DFT results

According to HSE06 hybrid DFT, MgLaRbS$_3$ (No. 63) has a calculated band gap of 3.86 eV.
According to r2SCAN meta-GGA, OsHf$_2$H$_2$ (No. 139) has a colour CIELAB (L*) of 72, a colour CIELAB (a*) of -1, a colour CIELAB (b*) of 1 and a colour CIELAB (C*) of 2.
According to r2SCAN meta-GGA, Y2Ni5Pt5 (Pmmm) has a states at the Fermi level per eV per atom of its element (Y 4d) of 0.25, a states at the Fermi level per eV per atom of its element (Ni 3d) of 0.87 and a states at the Fermi level per eV per atom of its element (Pt 5d) of 0.38.
According to r2SCAN+rVV10, Rb$_6$SeI$_2$Br$_2$ (No. 12) has an electrons per atom (filled shells, Br 4p) of 5.8 and a band centre from the valence band top (filled shells, Br 4p) of -2.76 eV.
At the r2SCAN meta-GGA level, NiHoSi$_2$ (No. 63) shows a shear modulus of 72.9 GPa, a Young's modulus of 185 GPa, a Poisson ratio of 0.27, a density of 7.31 g/cm³, a hydrostatic bulk modulus of 134 GPa and a universal anisotropy index of 0.29.
At the r2SCAN meta-GGA level, LiTbSe2 (R-3m) (remark: 4f levels left out) shows a gap slope with pressure of -102 meV/GPa, a calculated gap slope with log volume of 4.41 eV, a calculated least direct gap slope with log volume of 2.26 eV and a hydrostatic bulk modulus of 43.2 GPa.
At the r2SCAN meta-GGA level, Cu$_6$Sr$_2$P$_5$ (No. 139) shows a plasma frequency of 3.05 eV, a rms Fermi velocity of 5.48 ×10⁵ m/s, a resistivity times mean free path of 30.6 ×10⁻¹⁶ Ω m², a lowest plasma frequency of 2.61 eV, a highest plasma frequency of 3.25 eV and a resistivity times mean free path along best axis of 27.3 ×10⁻¹⁶ Ω m².
At the r2SCAN+rVV10 level, C8H26Br6O4S4Te (P-1) shows an elastic constant (C44) of 5.6 GPa, an elastic constant (C55) of 6.2 GPa, an elastic constant (C66) of 5.7 GPa, an elastic constant (C14) of -0.8 GPa, an elastic constant (C15) of -1.1 GPa and an elastic constant (C16) of -0.1 GPa.
At the r2SCAN meta-GGA level, Sc$_2$GeTe (No. 160) shows a unscreened plasma energy of free electrons of 1.83 eV, a least unscreened plasma energy over polarisations of 1.59 eV, a lowest plasmon of 16.29 eV, an interband onset of 0.58 eV, a sunlight absorbed by an opaque piece of 56 % and a daylight through a 10 nm film of 32 %.
At the r2SCAN meta-GGA level, V3CrIr4 (Cmmm) shows a site moments (Cr) of -2.23 μB.
According to r2SCAN+rVV10, CeTl$_3$Sb$_2$S$_6$ (No. 12) has an electrons per atom (filled shells, Sb 5s) of 1.9, a band centre from the Fermi level (filled shells, Sb 5s) of -8.88 eV, an electrons per atom (filled shells, Sb 5p) of 2.2, an electrons per atom (filled shells, S 3p) of 4.6 and a band centre from the Fermi level (filled shells, S 3p) of -3.55 eV.
At the r2SCAN meta-GGA level, Sn$_2$Pr (No. 65) shows a permittivity at 633 nm (ε1) of -3.6 and a permittivity at 633 nm (ε2) of 19.
At the r2SCAN+rVV10 level, Ca2CoSi (Fmm2) shows a field gradient Vzz (Ca) of -0.45 ×10²¹ V/m², a field gradient's asymmetry (Ca) of 0.38, a quadrupole coupling size (Ca) of 0.445 MHz, a highest NQR line (Ca) of 0.094 MHz, a field gradient Vzz (Co) of 2.76 ×10²¹ V/m² and a field gradient's asymmetry (Co) of 0.53.
According to r2SCAN meta-GGA, Ba2MgGe2O7 (P-421m) has an electrons per atom (filled shells, O 2p) of 5.2 and a band centre from the valence band top (filled shells, O 2p) of -1.42 eV.
At the r2SCAN meta-GGA level, GaPd$_6$Ba$_2$B (No. 166) shows a mean Bader charge (Ba) of 1.26 e, a mean Bader charge (Pd) of -0.47 e, a mean Bader charge (Ga) of 0.21 e and a mean Bader charge (B) of 0.07 e.
At the r2SCAN meta-GGA level, InZnAg$_2$ (No. 123) shows a colour CIELAB (L*) of 92, a colour CIELAB (a*) of -1, a colour CIELAB (b*) of 0.00 and a colour CIELAB (C*) of 1.